Simulation summary

B2 TiIr / RPA@r²SCAN / ΔEf -0.8 eV atom⁻¹
orthorhombic Hf2ZrRh6Ga3 (Immm, orthorhombic) / AM05 (remark: doubtful: it includes the strain energy of another functional's geometry) / ΔEf -0.9 eV atom⁻¹
tetragonal Sc2TiAlN (P4/mmm, tetragonal) / DFT-r2SCAN / ΔEf -1.1 eV atom⁻¹
monoclinic AlIn3Sn2S2 (C2, monoclinic) / revTPSS (remark: doubtful: it includes the strain energy of another functional's geometry) / ΔEf -0.2 eV atom⁻¹
tetragonal Mn2AlGe (I4mm, tetragonal) / DFT (LDA) / ΔEf -0.2 eV atom⁻¹
tetragonal Ti2MoAu (P4/mmm, tetragonal) / r²SCAN+SOC / ΔEf -0.4 eV atom⁻¹
Ti4Ni3PtGe4 (P-43m) / DFT-r2SCAN / ΔEf -0.8 eV atom⁻¹
trigonal KAlO2 (P-3m1, trigonal) / DFT-PBEsol / ΔEf -2.4 eV atom⁻¹ [experiment: KAlO2 (Pbca): formation enthalpy = -1141 kJ/mol (298 K)]
orthorhombic BiSbTe3 (Pmn21, orthorhombic) / rVV10 / ΔEf -0.1 eV atom⁻¹
ZnCo3Ge2 (P6/mmm) / MACE-MPA-0 (machine-learned potential) / ΔEf -0.2 eV atom⁻¹
Li5PO (P4/mmm) / MACE-MPA-0 (machine-learned potential) / ΔEf -1.1 eV atom⁻¹
tetragonal Ti2WIn (P4/mmm, tetragonal) / DFT-r2SCAN / ΔEf -0.2 eV atom⁻¹
tetragonal ZnRu2B2 (P4/mbm, tetragonal) / MACE-MPA-0 (machine-learned potential) / ΔEf -0.2 eV atom⁻¹
YFCl2 (C2/c) / DFT (LDA) (remark: doubtful: it includes the strain energy of another functional's geometry) / ΔEf -3.2 eV atom⁻¹
trigonal TaMo2S2Se4 (P3m1, trigonal) / PET-OMat-S (machine-learned potential) (remark: doubtful: it includes the strain energy of another functional's geometry) / ΔEf -0.6 eV atom⁻¹
Na2In3BrCl4 (C2/m) / mBEEF (remark: doubtful: it includes the strain energy of another functional's geometry) / ΔEf -1.3 eV atom⁻¹